Relaxed structures from a DFT study of Mg on B's site next to interstitial H in BN (F-43m)

They can include metastable forms and reference structures, such as a clean host or a free molecule. Learned potentials proposed many of the starting structures, and made any amorphous part.

A periodic cell (B127HMgN128, charge +1, net moment 1 μB), relaxed in r2SCAN:
257
Lattice="-7.2192 7.2192 7.2192 7.2192 -7.2192 7.2192 7.2192 7.2192 -7.2192" pbc="T T T"
N 8.106 6.273 -6.274
B 7.211 5.385 -5.385
N 4.518 4.516 -4.515
N 8.119 4.499 -4.498
N 6.314 6.314 -4.505
N 4.508 8.122 -4.508
B 3.622 3.619 -3.618
B 7.217 3.602 -3.601
B 10.826 3.608 -3.609
B 5.414 5.415 -3.604
B 9.02 5.408 -3.601
B 3.609 7.221 -3.606
B 7.214 7.217 -3.601
B 5.413 9.022 -3.606
B 3.608 10.822 -3.607
N 4.512 2.707 -2.706
N 8.12 2.704 -2.703
N 11.725 2.706 -2.703
N 6.315 4.51 -2.704
N 9.922 4.513 -2.704
N 2.743 4.551 -2.713
N 4.52 6.327 -2.705
N 8.119 6.317 -2.705
N 2.706 8.122 -2.706
N 4.513 9.923 -2.708
N 2.71 11.724 -2.709
B 3.619 1.805 -1.805
B 7.22 1.804 -1.803
B 10.822 1.806 -1.806
B 5.416 3.61 -1.803
B 9.02 3.61 -1.803
B 3.623 5.431 -1.807
B 7.217 5.414 -1.802
B 1.804 7.22 -1.804
B 5.416 7.223 -1.803
B 3.61 9.021 -1.804
B 1.807 10.819 -1.806
N 4.519 0.901 -0.901
N 8.12 0.904 -0.903
N 11.721 0.905 -0.904
N 2.715 2.717 -0.903
N 6.317 2.706 -0.902
N 9.921 2.71 -0.899
N 4.516 4.515 -0.902
N 8.119 4.513 -0.901
N 2.707 6.32 -0.903
N 6.317 6.318 -0.902
N 4.511 8.122 -0.902
N 2.707 9.924 -0.903
N 0.903 11.723 -0.901
N 1.086 0.718 -0.717
H 1.657 0.147 -0.145
B 3.657 -0.007 0.007
B 7.221 0.003 -0.002
B 5.422 1.807 0.004
B 9.02 1.805 0.001
B 12.591 1.819 0.025
B 3.622 3.622 0.004
B 7.219 3.607 -0.002
B 10.81 3.618 0.007
B -0.016 3.651 0.025
B 1.806 5.421 0
B 5.416 5.414 -0.002
B 9.017 5.419 0
B -0.001 7.222 0.001
B 3.606 7.22 -0.003
B 7.217 7.22 0
B 1.801 9.021 -0.002
B 5.414 9.022 0
B -0.004 10.82 0.004
B 3.616 10.818 0
B 1.811 12.585 0.007
B 1.872 1.868 0.063
N 4.521 -0.907 0.908
N 8.121 -0.894 0.895
N 11.729 -0.903 0.902
N 2.75 0.916 0.945
N 6.318 0.903 0.904
N 9.922 0.904 0.904
N 13.525 0.903 0.907
N 0.901 2.717 0.908
N 4.518 2.709 0.906
N 8.12 2.706 0.903
N 11.695 2.719 0.934
N -0.915 4.547 0.934
N 2.707 4.513 0.903
N 6.317 4.505 0.896
N 9.916 4.518 0.908
N 0.9 6.32 0.904
N 4.506 6.313 0.895
N 8.119 6.317 0.902
N -0.903 8.122 0.903
N 2.697 8.121 0.895
N 6.314 8.12 0.901
N 0.9 9.924 0.904
N 4.511 9.924 0.902
N -0.906 11.724 0.906
N 2.711 11.721 0.908
B 3.613 -1.81 1.81
B 7.222 -1.793 1.793
B 10.827 -1.804 1.804
B 5.423 0.001 1.813
B 9.021 0.002 1.803
B 12.62 -0.007 1.817
B -0.002 1.805 1.813
B 3.638 1.811 1.834
B 7.22 1.805 1.807
B 10.811 1.8 1.818
B -1.814 3.617 1.819
B 1.81 3.623 1.817
B 5.418 3.609 1.805
B 9.019 3.606 1.807
B 0.003 5.431 1.818
B 3.608 5.415 1.804
B 7.216 5.402 1.791
B -1.802 7.223 1.807
B 1.801 7.221 1.803
B 5.404 7.212 1.791
B -0.001 9.022 1.807
B 3.596 9.02 1.794
B -1.805 10.824 1.805
B 1.802 10.819 1.813
B 1.81 -0.006 1.851
N 4.512 -2.708 2.71
N 8.127 -2.673 2.676
N 2.71 -0.906 2.717
N 6.318 -0.9 2.708
N 9.93 -0.893 2.703
N 0.901 0.902 2.713
N 4.524 0.904 2.721
N 8.12 0.903 2.708
N -0.904 2.707 2.706
N 2.709 2.709 2.714
N 6.318 2.708 2.71
N 9.918 2.706 2.714
N -2.712 4.516 2.714
N 0.901 4.515 2.711
N 4.507 4.505 2.704
N 8.12 4.508 2.706
N -0.903 6.324 2.714
N 2.697 6.312 2.703
N 6.308 6.285 2.676
N -2.704 8.122 2.706
N 0.901 8.122 2.708
N 4.477 8.115 2.676
N -0.904 9.924 2.71
N 2.704 9.924 2.708
B 5.414 -1.804 3.61
B 9.031 -1.789 3.6
B 3.614 0.003 3.619
B 7.219 0.001 3.611
B 1.806 1.808 3.618
B 5.421 1.806 3.618
B 9.019 1.801 3.614
B 0.001 3.61 3.613
B 3.607 3.609 3.615
B 7.219 3.606 3.611
B -1.799 5.415 3.612
B 1.802 5.414 3.613
B 5.403 5.401 3.601
B 9.027 5.402 3.599
B -3.598 7.215 3.599
B 0.003 7.223 3.614
B 3.593 7.211 3.6
B 7.186 7.194 3.575
B -1.803 9.023 3.611
B 1.803 9.023 3.611
B 5.389 8.994 3.583
N 8.264 -4.365 4.379
N 6.17 7.978 4.38
N 6.316 -2.702 4.516
N 4.509 -0.899 4.515
N 8.122 -0.899 4.511
N -0.902 0.904 4.513
N 2.706 0.904 4.514
N 6.318 0.903 4.516
N 0.9 2.705 4.513
N 4.512 2.708 4.515
N 8.12 2.706 4.514
N -0.9 4.51 4.512
N 2.696 4.503 4.514
N 6.316 4.511 4.513
N -2.701 6.313 4.511
N 0.901 6.317 4.513
N 4.472 6.28 4.506
N 8.12 6.309 4.505
N -4.505 8.122 4.505
N -0.902 8.122 4.514
N 2.703 8.12 4.511
B 5.385 -3.582 5.425
B 9.055 -3.569 5.376
B 3.594 -1.79 5.413
B 7.217 -1.799 5.413
B 1.799 0.004 5.416
B 5.413 0.003 5.416
B 0 1.804 5.416
B 3.609 1.806 5.417
B 7.219 1.802 5.416
B -1.797 3.601 5.415
B 1.8 3.606 5.416
B 5.413 3.607 5.416
B -3.581 5.384 5.409
B 0.002 5.413 5.415
B 3.592 5.4 5.412
B 7.218 5.404 5.414
B -5.35 7.153 5.351
B -1.796 7.216 5.413
B 1.803 7.219 5.415
B 5.373 7.187 5.376
Mg 7.246 -5.442 5.45
N 4.476 -2.672 6.329
N 8.118 -2.698 6.315
N 2.697 -0.894 6.319
N 6.312 -0.898 6.32
N 0.9 0.904 6.318
N 4.51 0.904 6.318
N 8.119 0.902 6.317
N -0.9 2.704 6.317
N 2.705 2.706 6.318
N 6.317 2.706 6.317
N -2.695 4.498 6.316
N 0.901 4.512 6.317
N 4.508 4.507 6.317
N -4.47 6.273 6.304
N -0.901 6.316 6.317
N 2.703 6.316 6.316
N 6.306 6.307 6.316
N 6.158 -4.353 6.474
B 5.405 -1.787 7.226
B 3.604 0.005 7.219
B 1.803 1.806 7.219
B 5.416 1.804 7.217
B 0.001 3.609 7.219
B 3.609 3.607 7.217
B -1.795 5.406 7.219
B 1.802 5.417 7.216
B 5.401 5.401 7.223
B 3.602 7.217 7.219
B 7.155 7.15 7.282
N 4.505 -0.893 8.128
N 2.706 0.904 8.121
N 0.903 2.709 8.12
N 4.518 2.706 8.115
N -0.901 4.512 8.121
N 2.71 4.517 8.115
B 3.607 -1.803 9.025
B 1.802 0.002 9.022
B -0.003 1.806 9.022
B 3.621 1.806 9.011
B -1.802 3.606 9.026
B 1.811 3.619 9.01
N 2.706 -0.902 9.927
N 0.897 0.906 9.924
N -0.9 2.704 9.927
N 2.737 2.715 9.896
B 1.828 1.835 10.794
B 0.028 3.634 10.802

A periodic cell (B127HMgN128), relaxed in r2SCAN:
257
Lattice="-7.2192 7.2192 7.2192 7.2192 -7.2192 7.2192 7.2192 7.2192 -7.2192" pbc="T T T"
N 8.108 6.273 -6.272
N 6.308 8.122 -6.308
B 7.213 5.385 -5.385
N 4.52 4.517 -4.516
N 8.12 4.498 -4.497
N 6.315 6.313 -4.505
N 4.509 8.123 -4.507
B 3.62 3.62 -3.62
B 7.218 3.601 -3.6
B 10.832 3.604 -3.603
B 5.415 5.416 -3.605
B 9.023 5.406 -3.597
B 3.611 7.223 -3.608
B 7.216 7.216 -3.601
B 3.607 10.825 -3.608
N 4.512 2.707 -2.707
N 8.12 2.703 -2.703
N 11.728 2.703 -2.703
N 2.743 4.55 -2.714
N 6.315 4.51 -2.704
N 9.924 4.511 -2.703
N 4.52 6.326 -2.706
N 8.12 6.315 -2.704
N 2.706 8.122 -2.706
N 2.71 11.724 -2.707
B 3.615 1.805 -1.805
B 7.22 1.804 -1.803
B 10.827 1.806 -1.806
B 5.414 3.609 -1.803
B 9.023 3.609 -1.801
B 3.621 5.429 -1.81
B 7.218 5.413 -1.801
B 5.417 7.222 -1.804
B 3.61 9.021 -1.805
B 1.807 10.821 -1.806
N 4.519 0.901 -0.9
N 8.121 0.904 -0.903
N 11.723 0.906 -0.906
N 2.714 2.715 -0.902
N 6.317 2.705 -0.903
N 9.921 2.71 -0.899
N 4.515 4.514 -0.903
N 8.119 4.512 -0.901
N 2.706 6.319 -0.904
N 6.316 6.317 -0.902
N 4.511 8.121 -0.903
N 2.708 9.924 -0.903
N 0.903 11.723 -0.9
N 1.087 0.716 -0.716
H 1.658 0.146 -0.145
B 3.656 -0.008 0.008
B 7.223 0.003 -0.003
B 10.827 0.005 -0.004
B 5.422 1.807 0.004
B 9.023 1.806 0
B 3.618 3.62 0.002
B 7.219 3.606 -0.002
B 10.813 3.621 0.009
B 1.799 5.415 -0.004
B 5.414 5.412 -0.003
B 3.604 7.218 -0.005
B 7.217 7.22 0.001
B 1.801 9.019 -0.003
B 5.414 9.021 0
B -0.003 10.821 0.004
B 3.617 10.817 0.001
B 1.811 12.586 0.008
B 14.373 -0.062 0.062
B 1.866 1.869 0.062
N 4.522 -0.908 0.909
N 8.122 -0.893 0.893
N 11.731 -0.901 0.902
N 2.75 0.915 0.947
N 6.319 0.903 0.904
N 9.923 0.905 0.903
N 0.901 2.715 0.911
N 4.518 2.708 0.906
N 8.12 2.706 0.903
N 11.692 2.714 0.94
N -0.91 4.55 0.94
N 2.705 4.512 0.902
N 6.317 4.503 0.893
N 9.916 4.518 0.909
N 0.899 6.319 0.903
N 4.505 6.311 0.893
N 8.118 6.317 0.901
N -0.903 8.122 0.903
N 2.697 8.12 0.893
N 6.313 8.119 0.899
N 0.901 9.924 0.904
N 4.512 9.923 0.901
N -0.904 11.724 0.906
N 2.712 11.72 0.909
B 3.616 -1.812 1.813
B 7.226 -1.793 1.794
B 10.83 -1.801 1.801
B 5.425 0 1.814
B 9.025 0.005 1.8
B 12.623 -0.001 1.814
B -0.001 1.805 1.811
B 3.638 1.81 1.834
B 7.221 1.805 1.807
B 10.813 1.81 1.818
B -1.816 3.62 1.817
B 1.805 3.62 1.814
B 5.417 3.608 1.804
B 9.019 3.609 1.808
B -0.006 5.429 1.818
B 3.605 5.412 1.801
B 7.213 5.402 1.79
B -1.805 7.223 1.808
B 1.799 7.218 1.8
B 5.402 7.21 1.791
B -0.002 9.021 1.807
B 3.597 9.016 1.794
B -1.805 10.825 1.804
B 1.804 10.817 1.814
B 1.811 -0.008 1.853
N 4.514 -2.71 2.711
N 8.128 -2.673 2.674
N 2.712 -0.908 2.719
N 6.319 -0.901 2.708
N 9.931 -0.893 2.701
N 0.903 0.901 2.716
N 4.525 0.903 2.722
N 8.121 0.904 2.708
N -0.903 2.707 2.708
N 2.71 2.708 2.715
N 6.319 2.707 2.71
N 9.916 2.706 2.717
N -2.713 4.517 2.716
N 0.9 4.514 2.712
N 4.506 4.503 2.703
N 8.119 4.508 2.706
N -0.902 6.326 2.717
N 2.696 6.311 2.701
N 6.309 6.28 2.67
N -2.704 8.123 2.706
N 0.9 8.121 2.708
N 4.477 8.114 2.674
N -0.904 9.924 2.71
N 2.704 9.923 2.708
B 7.253 -3.587 3.588
B 5.419 -1.809 3.616
B 9.032 -1.79 3.599
B 3.617 0 3.622
B 7.221 0 3.611
B -1.805 1.804 3.611
B 1.807 1.807 3.618
B 5.422 1.805 3.619
B 9.02 1.804 3.613
B 0 3.609 3.611
B 3.607 3.608 3.614
B 7.219 3.609 3.611
B -1.802 5.416 3.611
B 1.8 5.412 3.611
B 5.403 5.403 3.599
B 9.024 5.405 3.6
B -0.001 7.222 3.613
B 3.594 7.21 3.599
B 7.175 7.196 3.572
B -1.805 9.023 3.611
B 1.804 9.021 3.611
B 5.391 8.989 3.588
N 8.267 -4.375 4.375
N 6.178 7.975 4.375
N 6.32 -2.705 4.517
N 4.512 -0.901 4.516
N 8.123 -0.898 4.51
N -0.901 0.903 4.514
N 2.708 0.903 4.515
N 6.319 0.903 4.516
N -2.706 2.704 4.512
N 0.901 2.705 4.514
N 4.513 2.707 4.515
N 8.12 2.706 4.515
N -0.901 4.51 4.512
N 2.697 4.503 4.514
N 6.316 4.511 4.513
N -2.701 6.313 4.512
N 0.901 6.317 4.513
N 4.473 6.28 4.506
N 8.12 6.309 4.504
N -4.505 8.122 4.504
N -0.902 8.122 4.515
N 2.702 8.119 4.51
Mg 7.246 -5.442 5.443
B 5.391 -3.587 5.45
B 9.046 -3.571 5.372
B 3.597 -1.793 5.423
B 7.217 -1.804 5.413
B 1.801 0.003 5.419
B 5.414 0 5.418
B 9.022 0 5.413
B 0 1.804 5.417
B 3.61 1.805 5.418
B 7.219 1.803 5.416
B -1.797 3.601 5.415
B 1.801 3.606 5.415
B 5.414 3.609 5.416
B -3.582 5.385 5.41
B 0.002 5.413 5.414
B 3.594 5.402 5.41
B 7.218 5.408 5.414
B -1.798 7.216 5.413
B 1.804 7.22 5.413
B 5.375 7.196 5.372
N 4.477 -2.673 6.324
N 8.117 -2.7 6.313
N 2.697 -0.893 6.319
N 6.313 -0.898 6.32
N 0.9 0.904 6.317
N 4.511 0.904 6.318
N 8.119 0.902 6.316
N -0.9 2.704 6.317
N 2.706 2.706 6.317
N 6.318 2.706 6.317
N -2.694 4.498 6.317
N 0.902 4.512 6.316
N 4.509 4.508 6.316
N -4.469 6.273 6.305
N -0.901 6.315 6.317
N 2.704 6.317 6.315
N 6.308 6.309 6.317
N 6.178 -4.375 6.464
B 5.375 -5.371 7.243
B 7.175 -3.571 7.243
B 1.799 -1.8 7.221
B 5.402 -1.79 7.229
B 3.604 0.005 7.221
B 7.217 0 7.219
B 1.803 1.806 7.22
B 5.417 1.804 7.217
B 0.002 3.609 7.22
B 3.611 3.609 7.216
B -1.794 5.406 7.22
B 1.805 5.419 7.215
B 5.403 5.405 7.221
N 4.505 -0.893 8.128
N 2.706 0.905 8.12
N 0.904 2.71 8.118
N 4.52 2.706 8.113
N -0.9 4.511 8.12
N 2.712 4.518 8.112
B 3.605 -1.801 9.026
B 1.799 0.005 9.024
B -0.003 1.806 9.024
B 3.621 1.81 9.009
B -1.8 3.604 9.029
B 1.813 3.621 9.01
N 2.705 -0.901 9.927
N 0.898 0.906 9.92
N -0.899 2.703 9.925
N 2.743 2.714 9.889
B 3.618 -0.001 10.819
B 1.827 1.848 10.791
B 1.866 -0.062 12.57

A periodic cell (B127HMgN128, charge -2), relaxed in r2SCAN:
257
Lattice="-7.2192 7.2192 7.2192 7.2192 -7.2192 7.2192 7.2192 7.2192 -7.2192" pbc="T T T"
N 8.131 4.466 -4.467
N 6.322 6.323 -4.506
B 3.621 3.622 -3.619
B 7.227 3.595 -3.595
B 10.838 3.597 -3.598
B 5.423 5.425 -3.617
B 9.038 5.395 -3.588
B 3.594 7.228 -3.595
B 5.394 9.039 -3.588
N 8.122 2.693 -2.694
N 6.324 4.514 -2.708
N 9.935 4.497 -2.689
N 4.513 6.325 -2.708
N 8.126 6.308 -2.695
N 6.307 8.127 -2.695
N 4.496 9.936 -2.689
B 3.605 1.844 -1.804
B 7.217 1.801 -1.8
B 1.843 3.606 -1.804
B 5.418 3.619 -1.813
B 9.026 3.6 -1.796
B 3.618 5.419 -1.813
B 7.222 5.414 -1.805
B 1.8 7.219 -1.8
B 5.413 7.223 -1.805
B 3.599 9.027 -1.796
N 2.783 2.785 -0.97
N 4.517 0.908 -0.906
N 8.12 0.9 -0.899
N 6.318 2.708 -0.904
N 9.923 2.705 -0.897
N 0.907 4.519 -0.906
N 4.534 4.535 -0.909
N 8.121 4.509 -0.899
N 2.706 6.319 -0.904
N 6.321 6.322 -0.902
N 0.898 8.121 -0.899
N 4.508 8.122 -0.899
N 2.704 9.924 -0.897
B 3.617 0.005 0.005
B 7.216 0 0.002
B 5.406 1.805 -0.005
B 9.023 1.804 0.003
B 12.601 1.831 0.041
B 0.004 3.618 0.005
B 3.6 3.602 -0.04
B 7.215 3.607 -0.002
B 1.804 5.407 -0.004
B 5.416 5.418 -0.009
B 9.017 5.417 0.003
B -0.001 7.217 0.002
B 3.606 7.216 -0.002
B 7.218 7.219 -0.001
B 1.802 9.024 0.003
B 5.416 9.019 0.003
B 1.83 12.603 0.041
B 1.562 1.563 0.199
N 8.121 -0.9 0.9
H 0.898 0.899 0.871
N 2.774 0.864 0.939
N 6.317 0.898 0.901
N 9.921 0.906 0.905
N 4.514 2.706 0.894
N 8.118 2.705 0.902
N 0.862 2.775 0.939
N 11.685 2.752 0.913
N 2.705 4.516 0.894
N 6.315 4.511 0.898
N 9.911 4.524 0.905
N 0.896 6.318 0.901
N 4.509 6.317 0.898
N 8.117 6.318 0.901
N -0.901 8.122 0.9
N 2.704 8.119 0.902
N 6.317 8.118 0.901
N 0.905 9.922 0.905
N 4.523 9.912 0.905
N 2.751 11.686 0.913
N 13.351 1.052 1.055
N 1.051 13.352 1.055
B 3.627 -1.822 1.821
B 7.223 -1.803 1.802
B 10.833 -1.798 1.796
B 1.839 -0.053 1.841
B 5.415 -0.006 1.808
B 9.025 0.003 1.804
B 12.599 0.043 1.831
B -0.054 1.84 1.841
B 3.615 1.794 1.794
B 7.214 1.798 1.8
B 10.812 1.819 1.819
B 1.793 3.616 1.794
B 5.404 3.6 1.789
B 9.014 3.614 1.807
B -0.008 5.416 1.808
B 3.599 5.405 1.789
B 7.212 5.411 1.801
B 1.797 7.215 1.8
B 5.41 7.213 1.801
B 0.002 9.026 1.804
B 3.613 9.015 1.807
B 1.817 10.813 1.819
B 0.042 12.6 1.831
N 6.321 -0.906 2.711
N 9.924 -0.894 2.702
N 4.522 0.894 2.717
N 8.119 0.902 2.708
N 2.699 2.7 2.702
N 6.313 2.692 2.694
N 9.911 2.716 2.717
N 0.893 4.523 2.717
N 4.499 4.501 2.691
N 8.114 4.508 2.701
N -0.907 6.322 2.711
N 2.691 6.314 2.694
N 6.308 6.309 2.697
N 0.9 8.12 2.708
N 4.507 8.115 2.701
N -0.895 9.925 2.702
N 2.715 9.912 2.717
N 2.749 -0.931 2.763
N 0.899 0.9 2.76
N 11.684 0.913 2.753
N -0.932 2.75 2.763
B 7.233 -3.598 3.598
B 5.424 -1.812 3.62
B 9.032 -1.798 3.602
B 0.001 0.003 3.619
B 3.625 -0.013 3.627
B 7.221 -0.003 3.612
B 1.796 1.798 3.615
B 5.412 1.793 3.605
B 9.015 1.807 3.616
B -0.015 3.626 3.627
B 3.596 3.597 3.596
B 7.207 3.592 3.592
B 10.815 3.62 3.621
B -1.813 5.425 3.62
B 1.792 5.413 3.605
B 5.397 5.398 3.588
B 9.012 5.419 3.61
B -3.599 7.234 3.598
B -0.004 7.222 3.612
B 3.591 7.208 3.592
B 7.215 7.216 3.607
B -1.799 9.033 3.602
B 1.805 9.016 3.616
B 5.418 9.013 3.61
N 6.323 -2.708 4.514
N 9.937 -2.681 4.487
N 4.526 -0.908 4.528
N 8.122 -0.9 4.511
N 2.711 0.896 4.521
N 6.318 0.899 4.515
N 9.911 0.904 4.525
N 0.895 2.712 4.521
N 4.502 2.693 4.504
N 8.115 2.703 4.511
N -0.909 4.527 4.528
N 2.691 4.503 4.504
N 6.304 4.467 4.467
N 9.917 4.518 4.518
N -2.709 6.324 4.514
N 0.898 6.32 4.515
N 4.466 6.305 4.467
N 8.113 6.31 4.494
N -0.902 8.123 4.511
N 2.702 8.116 4.511
N 6.309 8.114 4.494
N -2.682 9.938 4.487
N 4.517 9.918 4.518
B 5.425 -3.618 5.425
B 3.617 -1.811 5.424
B 7.228 -1.811 5.417
B 1.805 -0.004 5.416
B 5.42 -0.005 5.422
B -0.006 1.806 5.416
B 3.604 1.796 5.413
B 7.216 1.803 5.415
B -1.813 3.618 5.424
B 1.794 3.605 5.413
B 5.399 3.592 5.399
B 9.014 3.615 5.42
B -3.62 5.427 5.425
B -0.007 5.421 5.422
B 3.59 5.4 5.399
B 7.177 5.384 5.379
B -1.812 7.229 5.417
B 1.802 7.217 5.415
B 5.383 7.178 5.379
B 3.613 9.015 5.42
N 6.151 6.153 6.151
N 6.321 -4.508 6.323
N 4.511 -2.706 6.323
N 2.707 -0.904 6.321
N 6.319 -0.903 6.321
N 0.899 0.9 6.318
N 4.512 0.9 6.319
N -0.905 2.708 6.321
N 2.693 2.695 6.316
N 6.311 2.702 6.312
N -2.707 4.512 6.323
N 0.898 4.513 6.319
N 4.467 4.468 6.306
N 8.114 4.504 6.316
N -4.509 6.322 6.323
N -0.904 6.32 6.321
N 2.7 6.313 6.312
N 4.503 8.116 6.316
B 3.594 -3.595 7.229
B 5.412 -1.804 7.226
B 3.608 0 7.221
B 1.799 1.8 7.217
B 5.413 1.805 7.217
B -3.596 3.595 7.229
B -0.001 3.609 7.221
B 3.593 3.594 7.21
B 7.218 3.612 7.217
B -1.805 5.413 7.226
B 1.803 5.415 7.217
B 5.382 5.383 7.175
B 3.611 7.219 7.217
Mg 7.19 7.191 7.205
N 6.302 -2.694 8.129
N 4.508 -0.898 8.123
N 2.705 0.903 8.119
N 0.901 2.706 8.119
N 4.511 2.705 8.116
N -0.899 4.509 8.123
N 2.704 4.512 8.116
N 6.317 4.504 8.114
N -2.695 6.304 8.129
N 4.503 6.319 8.114
B 5.396 -3.591 9.041
B 3.599 -1.796 9.029
B 1.801 0.002 9.025
B 5.415 0.005 9.022
B 0.001 1.803 9.025
B 3.614 1.809 9.019
B -1.797 3.6 9.029
B 1.808 3.615 9.019
B 5.42 3.615 9.015
N 4.497 -2.691 9.938
N 2.704 -0.898 9.923
N 0.903 0.904 9.919
N 4.523 0.906 9.912
N -0.899 2.705 9.923
N 2.716 2.717 9.911
N -2.692 4.498 9.938
N 0.905 4.525 9.912
N 4.52 4.521 9.915
B 1.817 1.818 10.818
N 2.748 0.913 11.683
N 0.911 2.75 11.683
B 1.825 0.044 12.594
B 0.043 1.827 12.594
N 1.023 1.024 13.323
